Calculated properties

compound & case & theory & remark & harmonic vibrational frequency (intensity-weighted average) [cm^-1] \\
\hline
Q³ α-cristobalite SiO$_{2}$(101) surface (4.9 SiOH nm⁻²) & band of the Si-O stretch of OH bonded to Si (mixed with the bend of OH bonded to Si; motion of the slab's own bonds; the lower in wavenumber of 2 such; 2 modes per cell) at the reacting site before the step O-SiMe3* + AlMe2(OiPr) → O-AlMe(OiPr)* + SiMe4 (earlier: SiMe3(NMe2) binds at O-H and loses NMe2 as HNMe2), 1.6 nm² cell & PBEsol & such values missed their lab check in r2SCAN+rVV10 & 891 \\